DFT results

Formula & Symmetry & Functional & Result \\
\hline
tetragonal MgMnP & P4/nmm, #129 & r²SCAN & lattice parameter a 3.711 Å; unit cell dimension c 6.335 Å; ρ 4.196 g/cm^3; mean nearest-neighbor separation 2.484 Å \\
Ba2CaS3 & Immm & HSE & calculated lowest direct bandgap 3.182 eV; directionally averaged hole effective mass (harmonic mean) 0.567 m₀ \\